1. Fe5Co6Ge (Immm): PBEsol+DMFT at 600 K with a fixed double counting, paramagnetic paramagnet's gap by DMFT 0.0 eV, largest instantaneous local moment along one axis by DMFT 2.73 μB, paramagnet's largest lasting local moment along one axis by DMFT 2.51 μB
2. Al2Cu2TeS3 (C2): hybrid DFT (HSE06) theoretical least direct gap 2.38 eV
3. zinc-blende MgSe: hybrid DFT (HSE06) theoretical band gap 3.67 eV [experiment: band gap 4.0 eV (zincblende)]
4. Th2B2C3 (C2/m), (11-1)-oriented surface: DFT (r2SCAN) surface energy 1.00 J/m²
5. CoHfGe2 (P4/nmm): DFT (r2SCAN) largest atomic moment 0.90 μB, magnetisation 0.00 T, size of the spin polarisation at Fermi level 0.00 %, lead of parallel spins over the best other order -11 meV per magnetic atom
6. Li3SbO4 (P2/c): derived from AFQMC on cohesion (with the RPA's size correction) correlation contribution to the cohesive energy 1.84 eV per atom
7. SrRbI3 (Cmcm): r2SCAN+rVV10 net moment 0.00 μB per atom
8. GaTeCl (Pnnm): G0W0 with the Wannier-Mott model (from r2SCAN) (remark: with the binding by the Wannier-Mott model) theoretical optical gap by G0W0 and the Bethe-Salpeter equation 3.32 eV, energy of the lowest direct exciton by G0W0 and the Bethe-Salpeter equation 3.35 eV
9. Sr5Mn5O13 (P4/m): r2SCAN+U net moment 0.00 μB per atom
10. GaFe2Si (P4/mmm): DFT (r2SCAN) shear modulus 123 GPa, Young's modulus 314 GPa
11. SnAuCu (I4/mmm), (110)-oriented surface: DFT (PBEsol) work function 4.52 eV
12. MgMn2O4 (I41/amd), (001) surface: DFT (r2SCAN) surface energy 0.92 J/m²
13. PdSeS (P212121), scheme: MBD-FI, parts: layers: HSE06+MBD-FI exfoliation energy in HSE06+MBD-FI 22.6 meV/Å²
14. Ti11Ba2O24 (P1): r2SCAN+U theoretical band gap 3.29 eV
15. CdI2-type SiS2: r2SCAN+rVV10 energy of formation -0.66 eV per atom [experiment: SiS2 (Ibam): formation enthalpy -250.6 kJ/mol (298 K)]
16. hexagonal Al2CaO4: DFT (r2SCAN) net moment 0.00 μB per atom